Calculated properties

the gas-phase ion-pair formation e⁻ + SiHEt → SiH⁻ + C2H5⁺ + e⁻ was studied in r2SCAN-D4//ωB97X-D3(BJ) (remark: not checked against measurements), where its reaction threshold energy from thermochemistry at 0 K equals 9.56 eV.
CFCOH* → CFCO* + H* on Cu(111) was studied in harmonic transition-state theory on rev-vdW-DF2 (remark: this method missed its lab check on barriers), where its log10 of the forward rate coefficient in s⁻¹ at 200 °C equals 0.3, its log10 of the forward rate coefficient in s⁻¹ at 300 °C equals 2.6, its log10 of the forward rate coefficient in s⁻¹ at 400 °C equals 4.2, its log10 of the reverse reaction rate per site in s⁻¹ at unit coverages and 300 °C equals 4.3 and its log10 of the probability of reaction per surface impingement from the gas at 300 °C equals 0.0.
The reaction Si-O + H2 → Si-H + H-O of one molecule with one Si-O bond in porous low-k organosilicate glass (SiCOH) with two methyl groups per three Si atoms (simulated as Si27C18O45H54) (one bond chosen as representative, 1.63 Å long, coordination 3 O + 1 C at the attacked Si and 2 Si at the leaving O, angle at that O 133°) was studied in r2SCAN on r2SCAN+rVV10 geometries (remark: not checked against measurements; the glass is a bond-switching model), where its energy of the unreacted molecule adjacent to the bond vs. the isolated molecule and guest-free glass equals 0.00 eV.
Within transition-state theory on HSE06-D3(BJ)//r2SCAN+rVV10, the reaction Mo(CO)6 → Mo(CO)5* + CO at a full inhibitor layer of (dimethylamino)trimethylsilane (bound by SiMe3(NMe2) + H* → SiC3H9* + C2H7N; 2.7 per nm²) on a-Al2O3 (7.2 OH/nm²) (1.11 nm² surface unit cell, gas-phase pressure of 10 Pa) (remark: not checked against measurements; from a constrained structure, not a true saddle; one patch of a glass that a learned potential made; the slab has a lower form; with estimated vibrations) is found to have an Arrhenius activation energy for reaction from the adsorbed state (250 °C) of 2.29 eV, a log10 k_fwd (k_fwd in s⁻¹, adsorbed reactant) at 250 °C of -9.8, a base-10 logarithm of the reverse rate coefficient in s⁻¹ at 250 °C of 12.4 and a decadic logarithm of the reaction probability per incident molecule at 250 °C of -20.5.
Within r2SCAN, an In atom (neighbours O at 2.14, 2.14, 2.17, 2.20 and 2.23 Å; nearest metal Zn at 3.13 Å; 2.63 Å from the defect) at interstitial H (charge +1; as a hydroxyl; nearest metals Ga at 2.3 Å, Ga at 2.4 Å, In at 2.6 Å, Ga at 3.0 Å and Ga at 3.0 Å) in a-InGaZnO4 obtained at a quenching rate of 3 K ps⁻¹ (remark: such values missed their lab check, which had only other elements; a learned potential made the glass) is found to have a ¹¹⁵In quadrupolar coupling constant C_Q of 204 MHz and an asymmetry parameter of the nuclear quadrupole interaction of 0.43.
the gas-phase reaction ZrF(OH)3 → Zr(OH)3 + F was studied in PBE0-D3(BJ) (remark: not checked against measurements), where its bond dissociation energy at 298 K (as an enthalpy) equals 632.6 kJ/mol and its reaction entropy at 298 K and 1 bar equals 131 J/(mol K).
Within HSE06, Vac_As–H_i in zinc-blende GaAs (F-43m) (charge +1, spin 1/2, about Cs symmetry, nucleus: Ga with 4 As at 2.45 to 2.46 Å, 4.08 Å from the atom with the most spin) (remark: this charge is never the stable one; the isotropic part lacks core polarization) is found to have a gallium-69 hyperfine parameter along the principal axis of weakest coupling of 100 MHz, an intermediate-magnitude principal value of the ⁶⁹Ga hyperfine tensor of 102 MHz and a principal value of A(⁶⁹Ga) with the greatest magnitude of 121 MHz.
The reaction C2H4(g) → C2H4* (addition to dangling bonds; one C atom bonds to each site) at neighbouring atoms of two dimers in one row (bare Si and bare Si) on clean Si(001)-(2×1) surface (lateral cell area of 2.36 nm²) was studied in rev-vdW-DF2//r2SCAN+rVV10 (remark: r2SCAN+rVV10 missed its lab check on barriers; a state with two lone dangling bonds may have a lower, spin-polarized form), where its ΔE‡ (from the adsorbed state) equals 0.14 eV, its saddle-point energy relative to the separated reactants equals -0.58 eV and its ΔE‡_rev equals 1.25 eV.
Within LDA, Lu-doped layered hexagonal AlN (33.3% of cation sites, layers held flat) (on a wurtzite-phase (0001) template at -3% epitaxial strain, single quasirandom Al32Lu16N48 supercell) (remark: not checked against measurements) is found to have a ΔE vs. wurtzite film of 507.9 meV per formula unit.
wurtzite Al0.75Sc0.25N with Ga on 8.33% of the cation sites ((0001) film at +2% biaxial strain, one quasi-random Al32Sc12Ga4N48 cell, single domain) was studied in r2SCAN (remark: not checked against measurements), where its e33 equals 2.64 C/m2, its e31 equals -0.59 C/m2, its e15 equals -0.13 C/m2 and its effective thin-film piezoelectric coefficient e31,f equals -2.11 C/m2.
Within r2SCAN+rVV10, the reaction OH* + aniline → NHPh* + H2O (surface group's replacement) on hydroxylated β-Ga2O3(010), with 5.8 terminal OH and 5.8 bridging OH per nm² (1.37 nm² cell) (remark: not checked against measurements) is found to have an adsorption energy before reaction, E(adsorbed) − E(separated) of -1.35 eV, a ΔE_rxn from the separated reactants to the separated products of 0.22 eV, a reaction energy for the lowest-energy site found, between separated reactants and separated products of 0.15 eV, a reaction energy to the adsorbed product state, referenced to the separated reactants, before desorption of -0.38 eV and a product desorption energy of 0.60 eV.
Within ωB97M-V/C-PCM//B3LYP-D4, the aqueous cleavage of the Si-N bond of Si(SiH3)(NH2)2-NHSiH3 (a cluster model of silicon-rich nitride) by HF (3 further explicit waters, etchant at 1 mol/L, associative path) (remark: this method missed its lab check; the change with temperature is unreliable; probably overstates the barrier, as another protonated group would leave first; ωB97M-V's Si-N barriers are far below those from measured etch rates) is found to have a log10 of the Eyring rate constant per bond (s⁻¹) at 80 °C and 1 M etchant of 2.3.
The reaction N-H* + SiMe3Cl → N-SiMe3* + HCl (first ligand exchange) on NH2/NH-terminated β-Si3N4(0001) (6.0 NH2 nm⁻², 6.0 NH nm⁻²) (lateral cell area of 1.50 nm²) was studied in r2SCAN+rVV10 (remark: this method missed its lab check on barriers), where its ΔE‡ (from the adsorbed state) equals 1.04 eV, its saddle-point energy relative to the separated reactants equals 0.60 eV, its activation energy of the reverse reaction starting from an intermediate equals 0.55 eV and its overall activation energy, largest rise from any state to a later one, with desorption included equals 1.04 eV.
A B_i center in alpha-quartz SiO2 (charge -1, C1 symmetry, local vibrational mode: the highest of 2, mainly a stretch of O-B) was studied in PBEsol at r2SCAN's lattice (remark: its lab check passed, but had no case like this), where its harmonic frequency equals 1458 1/cm.
Within r2SCAN-D4//ωB97X-D3(BJ), the gas-phase dissociative ionization e⁻ + HfCl3(NHtBu) → HfCl2(NHtBu) + Cl⁺ + 2 e⁻ (remark: not checked against measurements) is found to have a reaction threshold energy from thermochemistry at 0 K of 18.32 eV.
a lone Co ad-atom directly on AlN(10-10), with no layer in between was studied in transition-state theory on rev-vdW-DF2 with r2SCAN+rVV10's prefactor (remark: the same calculation in r2SCAN+rVV10 missed its lab check on barriers; assumes that the spin changes freely along the path; functionals disagree on its spin), where its site-to-site jump frequency per path along the easiest direction at 25 °C equals 38000 s⁻¹, its site-to-site jump frequency per path along the easiest direction at 100 °C equals 1.4e+06 s⁻¹, its site-to-site jump frequency per path along the easiest direction at 250 °C equals 8.8e+07 s⁻¹ and its site-to-site jump frequency per path along the easiest direction at 400 °C equals 8.7e+08 s⁻¹.
An O atom (bonded to 4 In; 3.52 Å from the defect) at interstitial H (charge -1; as H on metal; nearest metals In at 1.9 Å, In at 2.1 Å, In at 3.6 Å, In at 3.7 Å and In at 3.8 Å) in amorphous In-Zn oxide (In:Zn = 2:1) was studied in LAK on r2SCAN geometries (remark: such values missed their lab check; a learned potential made the glass; usually not the lowest form at this charge), where its ¹⁷O QCC (C_Q) equals 1.06 MHz.
Within transition-state theory on HSE06-D3(BJ)//r2SCAN+rVV10, HfI4 adsorbed on a full inhibitor layer of (dimethylamino)trimethylsilane (bound by SiMe3(NMe2) + H* → SiC3H9* + C2H7N; 2.5 per nm²), less one molecule per cell, on amorphous HfO2 with 6.7 OH per nm² (1.19 nm² cell, gas at 10 Pa) (remark: not checked against measurements; it binds more strongly between the inhibitors; one patch of a glass that a learned potential made; with estimated vibrations) is found to have a log10 of the equilibrium fractional coverage by the intact molecule at 250 °C, ignoring reactions of 0.0.
an antiparallel bilayer of PtSe2 in AbC AcB stacking (sites lettered from the bottom, anions in capitals, doped by two symmetric gates, carriers at 300 K, atoms held fixed, steps are vacuum above minus below, each extrapolated to the plane midway between the outermost atoms) was studied in rev-vdW-DF2 with spin-orbit coupling (remark: the same calculation in r2SCAN+rVV10 missed its lab check), where its electrostatic potential jump at a sheet hole density of 3×10¹³ cm⁻² equals 83.7 mV, its electrostatic potential jump at a sheet hole density of 1×10¹³ cm⁻² equals 87.0 mV, its electrostatic potential jump at a sheet hole density of 0.3×10¹³ cm⁻² equals 88.3 mV, its potential step at charge neutrality equals 89.0 mV, its electrostatic potential difference across the stack at an electron concentration of 0.3×10¹³ cm⁻² equals 87.4 mV and its electrostatic potential difference across the stack at an electron concentration of 1×10¹³ cm⁻² equals 84.4 mV.
Ir(CH2CHCH2)2* → Ir(CH2CHCH2)* + CH2CHCH2* on Ir(211) was studied in r2SCAN+rVV10//rev-vdW-DF2 (remark: this method puts whole depositions too far uphill), where its ΔE_r (each adsorbed species calculated separately) equals -0.77 eV.
the gas-phase reaction SiMe3(NC4H8) + H2O → SiMe2(NC4H8)(OH) + CH4 (NC4H8: pyrrolidino) was studied in transition-state theory on r2SCAN-D4//PBE0-D3(BJ) (remark: not checked against measurements; the barrier from the reactants' complex may be much higher), where its log10 of the reaction frequency per molecule (s⁻¹) in 100 Pa of co-reactant at 200 °C equals -16.8, its log10 of the reaction frequency per molecule (s⁻¹) in 100 Pa of co-reactant at 300 °C equals -13.6 and its log10 of the reaction frequency per molecule (s⁻¹) in 100 Pa of co-reactant at 400 °C equals -11.2.
Within B2GP-PLYP-D3(BJ)//ωB97X-D3(BJ), TeCl⁻ formation through loss of neutral NH2 in DEA to gaseous TeCl(NH2) (remark: not checked against measurements) is found to have a reaction threshold energy from thermochemistry at 0 K of 0.05 eV.
Within CCSD(T)//ωB97X-D3(BJ), the gas-phase ion-pair formation e⁻ + Ta(O)H2 → Ta(O)H⁺ + H⁻ + e⁻ (remark: not checked against measurements; some of this molecule's thresholds have a large triples correction; a ground state's spin is unsure) is found to have a reaction threshold energy from thermochemistry at 0 K of 10.22 eV.
Within scalar-relativistic r2SCAN, an isolated pair of neutral V and Ir atoms (lowest electronic state found, relative to the separate atoms) (remark: not checked against measurements; r2SCAN's free V atom has a configuration that isn't the lowest in CCSD(T); lacks spin-orbit coupling, which matters here) is found to have a potential energy of interaction with the atoms 1 Å apart of 132.6 eV, a potential energy of interaction with the atoms 1.1 Å apart of 77.98 eV, a potential energy of interaction with the atoms 1.2 Å apart of 44.69 eV, a potential energy of interaction with the atoms 1.3 Å apart of 24.03 eV, a potential energy of interaction with the atoms 1.4 Å apart of 11.58 eV and a potential energy of interaction with the atoms 1.5 Å apart of 4.196 eV.